Computed values

PET-OMat-S (machine-learned potential) predicts that Co2Ru4Ge2Si in Amm2 (remark: doubtful: the cell and its end members may not have kept one structure) has a formation energy referenced to the P-62m phases of Ru6Ge2Si and Co6Ge2Si of 16.92 meV/atom.